[DFT-HSE06] C24H22Na2O12P4 (001) (space group P-1), terminated by Na over O, from the bulk band edges: IP = 6.11 eV
[DFT-HSE06] chalcopyrite ZnSnAs2 (space group I-42d), (101) surface, ending in half a plane of As over Zn, from the bulk band edges: IP = 4.88 eV
[DFT-r2SCAN] sulvanite Cu3NbSe4 (110) (space group P-43m), terminated by half a plane of Cu2Se2 over CuNbSe2, from the bulk band edges: IP = 4.85 eV
[DFT-HSE06] GaCrNbO6 (100) (space group P42nm), terminated by 3 O over GaCrNb, from the bulk band edges: IP = 8.31 eV
[DFT-HSE06] MgZn3S4 (space group P-43m), (100) surface, ending in half a plane of Zn over 2 S, from the bulk band edges: IP = 6.51 eV
[DFT-HSE06] GeO (010) (space group Pca21), terminated by Ge over O, from the bulk band edges: IP = 5.38 eV
[DFT-r2SCAN] kesterite Cu2ZnGeS4 (112), terminated by S (out of 4 S) over Cu2ZnGe, from the bulk band edges: IP = 6.47 eV
[DFT-HSE06] Sr2SiO3Cl2 (100) (space group I4/m), terminated by half a plane of Sr4O4Cl2 over Si, from the bulk band edges: IP = 6.63 eV
[r²SCAN+rVV10] RbBaPS4 (space group Pnma), (101) surface, ending in Rb over 2 S, from the bulk band edges: IP = 4.95 eV
[r²SCAN+rVV10] MgAl2TeSe3 (001) (space group P1), terminated by half a plane of Al over 2 Se, from the bulk band edges: IP = 6.20 eV
[DFT-HSE06] CeNbO4 (010) (space group C2/c), terminated by 2 O over Ce, from the bulk band edges: IP = 5.70 eV
[DFT-r2SCAN] LiSr4Si4N8F (100) (space group P4nc), terminated by SrSi over N, from the bulk band edges: IP = 2.95 eV
[r²SCAN+rVV10] Ba4P2O (112) (space group I4/mmm), terminated by half a plane of O over P, from the bulk band edges: IP = 3.17 eV
[DFT-HSE06] Ti3V2O9 (20-1) (space group C2/c), terminated by O over TiO, O and V2O, from the bulk band edges: IP = 6.78 eV
[DFT-r2SCAN] NiMnSe2 (10-12) (space group P-3m1), terminated by Se over NiMn, from the bulk band edges: IP = 4.84 eV
[DFT-r2SCAN] CaNb2O6 (space group C2/m), (010) surface, ending in CaNb2O6 over CaNb2O6, from the bulk band edges: IP = 7.14 eV